Compound & Symmetry & System & Theory & (ρλ)_c [10⁻¹⁶ Ω m²] \\
\hline
Nb2Ag & I4/mmm & - & r2SCAN meta-GGA & 14.25 \\
SrZnGa & P63/mmc & - & DFT (PBEsol) & 9.863 \\
Be5Sc & P6/mmm & - & r2SCAN meta-GGA & 11.72 \\
TiCuPt & P63/mmc & on the lattice of TiIrPt & r2SCAN meta-GGA & 5.693 \\
LiMg & P-6m2 & - & OFR2 & 12.66 \\
LaNiRuSi2 & I-4m2 & lattice fixed to that of LaNiRuGe2 & r2SCAN meta-GGA & 10.35 \\
InZrAg & P63/mmc & - & r2SCAN meta-GGA & 5.319 \\
Zr2WV3 & R-3m & - & r2SCAN meta-GGA & 8.996 \\
YZr2Cu & P4mm & - & r2SCAN meta-GGA & 38.49 \\
Mg5Li & P-62m & lattice fixed to that of Mg5Zn & DFT (PBEsol) & 11.35 \\
Ca4CuZn & P4/mmm & on the lattice of Ca4AuZn & DFT (PBEsol) & 14.97 \\
CuInSn & P63mc & lattice fixed to that of AuInSn & r2SCAN meta-GGA & 11.64 \\